Simulation summary

crystal, theory, remark, "relative energy of substitutional Te, referenced to the most stable Te state there [eV]", energy of the Te_Ag–V_Ag pair relative to the most stable Te state there [eV]
Te diffusion in bulk fcc Ag, DFT (PBEsol), the same calculation in r2SCAN missed its lab check, 0.00, 0.69